Calculated properties

At the revPBE level, HfSrP2 (R-3m, No. 166) (at p = 0.5 GPa) shows a DOS near EF (about ±0.2 eV) of 0.133 states/eV per atom. At the PBEsol level, PbSi3 (R3m) (on the lattice of SnSi3) shows a DOS near EF (about ±0.2 eV) of 0.126 states/eV per atom. At the PBEsol level, NbTaC2 (P-6m2, No. 187) (+1.5% shear deformation between [11-20] and [1-100]) shows a DOS near EF (about ±0.2 eV) of 0.809 states/eV per atom, a ⟨vF⟩ of 3.408 10⁵ m/s, a strain energy of 1.253 meV per atom and a shear stress τ of 2.413 GPa. At the PBEsol level, CoTi (Pm-3m, No. 221) shows a DOS near EF (about ±0.2 eV) of 1.115 states/eV per atom, a ⟨vF⟩ of 3.164 10⁵ m/s, a DOS spin polarization near EF of 13.56 % and a maximum local spin moment of 0.750 μB. According to LDA, Sn2Cu3Au3 (P-6m2, No. 187) (-1% (0001) biaxial strain) has a DOS near EF (about ±0.2 eV) of 0.265 states/eV per atom. At the PBEsol level, orthorhombic OsB2 shows a DOS near EF (about ±0.2 eV) of 0.203 states/eV per atom. According to PBE+D3(BJ), TaReSe3Te (P3m1) (at 1.5 GPa) has a DOS near EF (about ±0.2 eV) of 0.837 states/eV per atom and a DOS spin polarization near EF of 3.97 %. According to r2SCAN, an ultrathin sheet of TaS2 has a DOS near EF (about ±0.2 eV) of 0.737 states/eV per atom. According to r2SCAN, MoW2TaP4 (Pmm2, No. 25) has a DOS near EF (about ±0.2 eV) of 0.377 states/eV per atom. At the PBE level, an ultrathin sheet of NbTaPdS6 (uniaxial strain of +1.5% parallel to the shortest primitive vector) shows a DOS near EF (about ±0.2 eV) of 0.134 states/eV per atom, a strain energy of 2.121 meV per atom and a σ2D (uniaxial, tensile positive) of 1.471 N/m. At the PBEsol level, SnMnAg2S4 (I-42m, No. 121) (-1% (001) biaxial strain) (remark: doubtful) shows a DOS near EF (about ±0.2 eV) of 0.091 states/eV per atom and a DOS spin polarization near EF of 22.29 %. According to r2SCAN, Nb2Hf3C5 (R-3m, No. 166) (at p = 5 GPa) has a DOS near EF (about ±0.2 eV) of 0.273 states/eV per atom.